First-principles data

compound & system & theory & remark & length of the O–W bond [Å] & length of the O-Cu bond to the substrate [Å] & height z (z = 0 at the top heavy atom of the adsorbate-free surface) [Å] \\
\hline
bare (111)-oriented copper surface & O atom (in ClO2W; bonded to W, and to Cu of the surface; one of 2 alike) of reacted WO2Cl2 (split into ClO2W (on Cu) and Cl (on Cu)), coverage 1.14 per nm² & r2SCAN+rVV10 & other products may be lower & 1.74 & 2.12 & 2.2 \\